DFT results

Within RPBE//r2SCAN+rVV10, the reaction O(surface) + 2 HF(g) → 2 F(surface) + H2O(g) on fluorinated m-HfO$_2$(001) (7.6 bridging F nm⁻²) after exchange of 2.8 O nm⁻² for 2 F apiece (1.05 nm² cell) (remark: not checked against measurements; a rebuilt layer, which a real surface needn't reach; the starting surface has a lower form) is found to have a mean reaction energy between zero coverage and this coverage of -1.30 eV and an average reaction energy from 1.9 per nm² to this coverage of -1.22 eV.
A Ru-on-Si substitution (Ru$_{\mathrm{Si}}$) in 3C-SiC (net spin 1 μB at charge +1 and 0 μB at charge 0) was studied in HISS (remark: such values missed their lab check), where its vertical optical emission energy, conduction band to defect, charge +1 before capture equals 1.52 eV, its vertical defect-to-conduction-band transition energy, initial charge 0 equals 2.02 eV, its E$_{em}$^vert (h⁺ capture, initial q = 0) equals 0.74 eV and its vertical optical ionization energy, hole to the valence band, initial charge state +1 equals 1.23 eV.
Within harmonic transition-state theory on rev-vdW-DF2, the reaction SiHC(CH3)(NCH3)2* → Me-amd* + SiH* on Ni/Si-terminated NiSi(010) (axes b < a < c) (Me-amd: N,N'-dimethylacetamidinate) (remark: this method missed its lab check on barriers) is found to have a lg(k$_{fwd}$/s⁻¹) at 200 °C of 9.6, a lg(k$_{fwd}$/s⁻¹) at 300 °C of 10.3, a lg(k$_{fwd}$/s⁻¹) at 400 °C of 10.7 and a log10(k$_{rev}$/s⁻¹) at 300 °C, per site at unit coverages of 1.1.
Within HSE06 on r2SCAN geometries, ZnSe (space group F-43m) doped with As to 1.4×10²¹ cm⁻³ (6.25% substitution of Se) (periodic array of neutral dopants, at the undoped r2SCAN lattice, no spin-orbit coupling) (remark: not checked against measurements) is found to have a free holes per dopant of 1 and a calculated E$_C$ − E$_V$ of the undoped host of 2.377 eV.